Computed values

| Formula | Space group | Method | Bulk modulus [GPa] |
|---|---|---|---|
| Si₂ON₂ (disilicon dinitride oxide) | No. 36 | r2SCAN+D4 | 129 |